Formula; Space group; System; measured; Method; Remark; Result
(110)-oriented zincblende zinc monoxide surface; -; 8.0 Å film; ZnO (P63mc): electron affinity 4.4 eV (approximate value); PBE0@PBE; -; EA 4.18 eV
Mg3NH3; Pm-3m, cubic; neutral vacant hydrogen site, 56-atom cell; -; GGA-PBEsol; -; highest spin moment of any atom 0.023 μ_B
Zn2InAl3O8; Cm, monoclinic; gold-for-zinc substitution (site 2 of 2), 1 in 4; -; HSE06 hybrid DFT; -; "calculated highest occupied to lowest unoccupied eigenvalue gap 1.509 eV; net μ_spin per cell 1 μ_B; highest spin moment of any atom 0.309 μ_B"
(11-20)-oriented InBPSb surface; P3m1, trigonal; 5.8 Å film; -; GGA-PBEsol; -; "mean distance to the closest neighbouring atom 2.143 Å; film thickness t from the outermost nuclear positions 4.292 Å; closest atom–atom distance 1.857 Å"
Ge2Se3S; C2; -; -; r²SCAN+D3(BJ); doubtful: it includes the strain energy of another functional's geometry; ΔH_mix relative to GeSe2 (I-42d) and GeS2 (I-42d) 3.383 meV per atom
YGa3N4; Pm, monoclinic; -; -; r2SCAN meta-GGA; -; calculated band-gap energy 1.67 eV
ruthenium monoaluminide (RuAl); P4/mmm, tetragonal; under +3% of biaxial strain in the (001) plane; -; GGA-PBE; -; near-Fermi-level density of states (DOS, window half-width ≈ 0.4 eV) 0.784 states/eV per atom
(11-20)-oriented ScInN2 surface; R-3m, rhombohedral; 9.9 Å film; -; GGA-PBEsol; -; EA 3.94 eV